Within transition-state theory on r2SCAN+rVV10, the reaction O-H* + AlMe2(OiPr) → O-AlMe(OiPr)* + CH4 (AlMe2(OiPr) = isopropoxodimethylaluminium) at a full inhibitor layer of (dimethylamino)trimethylsilane (bound by SiMe3(NMe2) + H* → SiC3H9* + C2H7N; 2.8 per nm²), less one molecule per cell, on non-crystalline SiO2 with 4.1 surface OH groups per square nanometer (1.45 nm² surface unit cell, gas-phase pressure of 10 Pa) (remark: not checked against measurements; an unconfirmed saddle; one patch of a glass that a learned potential made; the slab has a lower form; with estimated vibrations) is found to have a log10(ν / s⁻¹) of the reaction out of the adsorbed state at 250 °C of 13.1 and a lg(k/s⁻¹) for the reaction starting from the adsorbed state, 250 °C of 6.9.

The (Ge_Si–V_C) defect complex in 4H-SiC (4H polytype, charge -1, spin 1/2, on the hexagonal site of C and the hexagonal site of Si, about C1 symmetry, nucleus: Si with 3 C at 1.89 to 2.00 Å and 1 Si at 2.56 Å, 3.07 Å from the atom with the most spin) was studied in HSE, where its net spin within the atom's Voronoi cell equals 0.072 electrons, its s-projected spin magnetization within the atom's PAW sphere equals 0.005 electrons, its spin-up minus spin-down p occupation in the atom's PAW sphere equals 0.010 electrons and its Nd↑ − Nd↓ in the atom's PAW sphere equals 0.009 electrons.

The reaction Mo(CO)6 → Mo(CO)5* + CO on non-crystalline InGaZnO4 with 6.9 surface OH groups per square nanometer (1.16 nm² surface unit cell, gas-phase pressure of 10 Pa) was studied in transition-state theory on optB88-vdW//r2SCAN+rVV10 (remark: not checked against measurements; one patch of a glass that a learned potential made; the slab has a lower form), where its log10 k_des (k_des in s⁻¹) for the gaseous product at 250 °C equals 13.0.

the gas-phase dissociation SiI(NMe2)3⁻ → Si(NMe2)3⁻ + I was studied in ωB97M-V//ωB97X-D3(BJ) (remark: not checked against measurements; the ion is at best metastable; a dipole-bound anion wouldn't show in this basis), where its dissociation energy at 0 K equals 2.18 eV.

Within r2SCAN ΔSCF on HSE06 geometries, the mean line of the regular O atoms inside the amorphous SiO2 in a stack of amorphous SiO2 with a monoclinic HfO2(001) overlayer (remark: one small model of the interface; includes this model's interface dipole) is found to have an O 1s core-level shift relative to the mean binding energy inside the monoclinic HfO2 of 1.88 eV.

AlEt3 adsorbed on β-Si3N4(0001) with 6.0 OH and 6.0 NH per nm² (coverage 0.67 per nm², intact) was studied in r2SCAN+rVV10 (remark: the surface is metastable, as it has a lower form), where its shortest bond length between an Al atom of the adsorbate and an O atom of the surface equals 1.98 Å and its largest adsorption-induced change in Al-C bond length equals 0.035 Å.

Within HISS, the (Sb_Ge–V_Ge) defect complex in alpha-Ge (total spin moment of 1 μB in the 0 charge state and 2 μB in the -1 charge state) (remark: the spin is unsure; this method missed its lab check) is found to have an acceptor level (-/0) above Ev of 0.31 eV and an acceptor level (-/0) below Ec of 0.76 eV.

Within HSE06 on r2SCAN geometries, an In atom (bonded to 7 O; 3.79 Å from the defect) at an O vacancy holding two H (charge 0; as two H on metals; the missing O was bonded to 4 In; nearest metals In at 2.1 Å, In at 2.2 Å, In at 2.6 Å, In at 2.6 Å and In at 3.5 Å) in amorphous In-Ga oxide (In:Ga = 2:1) (remark: such values missed their lab check, which had only other elements; a learned potential made the glass) is found to have a nuclear quadrupole interaction constant C_Q(¹¹⁵In) of 246 MHz.

a 4-atom Rh cluster on graphene (unreacted with the surface) was studied in r2SCAN+rVV10 (remark: this method missed its lab check), where its energy of the heaped or upright form less the flat-lying form equals -0.73 eV.

Slip on (110) with slip vector [001] in RuTi (Pm-3m, no. 221) was studied in r²SCAN, where its length of the slip vector, b equals 3.066 Å.

Within HSE, an O vacancy holding two H in amorphous In-Ga oxide (In:Ga = 1:2) (remark: a learned potential made the glass; not checked against measurements) is found to have a standard deviation among sites of the lowest barrier to a single H jump between cations, q = 0 of 0.41 eV.

Within RPBE on rescaled rev-vdW-DF2 geometries, ferromagnetic Ni(111) with one Ni atom at a depth of 2.0 Å replaced by Al (remark: the same calculation in rev-vdW-DF2 missed its lab check on pure metals) is found to have a substitution energy of Al for Ni relative to solid Al and ferromagnetic bulk Ni of -1.58 eV and a ΔE_seg (this site minus the equivalent site at 4.0 Å depth) of -0.11 eV.

a free-standing (100) film of 8 cation layers cut from monoclinic (P21/c) HfO2 (bare) was studied in r2SCAN on r2SCAN+rVV10 geometries (remark: not checked against measurements), where its specific surface energy (mean of both faces) equals 1.96 J/m², its energy with respect to the bulk monoclinic (P21/c) phase equals 416.8 meV per cation and its magnitude of the vacuum-level step across the film equals 0.00 eV.

A neutral Te atom on Si's site in H-terminated Si(110) (slab model with a 1.25 nm² lateral cell) was studied in RPBE//r2SCAN+rVV10 (remark: r2SCAN+rVV10 missed its lab check), where its surface segregation energy from the 6th atomic layer, negative if favorable equals 1.01 eV, its E_seg (layer 6 → layer 3), negative if favorable equals 0.04 eV, its layer-6-to-layer-4 segregation energy, negative values favour segregation equals -0.02 eV and its segregation energy from the sixth atomic layer to the top atomic layer, with that site's H gone to the gas as ½ H2 (negative if favourable) equals -1.34 eV.

Within B3LYP-D4/C-PCM, the transition state in the aqueous cleavage of the Si-O bond of Si(CH3)-O at a corner of the cage Si4O6, whose other corners bear H (a cluster model of a low-k organosilicate) by acid hydrolysis with H3O⁺ (3 further explicit waters, etchant at 1 mol/L, direct path with no adduct; at this point: Si-O forms, Si-O breaks and 2 H transfers) is found to have a Si-O bond distance (bond to the leaving group) of 1.985 Å, an imaginary-mode frequency νi (magnitude) of 541 1/cm, a length of the forming Si–O bond of 1.911 Å and an angle θ between the incipient bond and the bond to the leaving group (LG) of 176 degrees.

Within r2SCAN-D4//ωB97X-D3(BJ), the gas-phase dissociative ionization e⁻ + YCl3(NCMe) → YCl3⁺ + MeCN + 2 e⁻ (NCMe: acetonitrile) (remark: not checked against measurements) is found to have a thermochemical threshold at 0 K of 11.67 eV.